Simulation summary

(CH3)3CNH2 adsorbed on Si-terminated hexagonal MoSi2(10-11) by rev-vdW-DF2 -> ZPE change on adsorption 0.07 eV, Bader charge on the adsorbate (net) -0.04 e, change in work function due to adsorption of one adsorbate per 1.07 nm² -1.17 eV, highest harmonic vibrational frequency of the adsorbate 3269 cm-1
AlHF<sub>2</sub>/RhAl(110) with mixed Al/Rh termination by rev-vdW-DF2 -> ZPE change on adsorption 0.02 eV, Bader charge on the adsorbate (net) 0.13 e, change in work function due to adsorption of one adsorbate per 1.01 nm² 0.56 eV, highest harmonic vibrational frequency of the adsorbate 1753 cm-1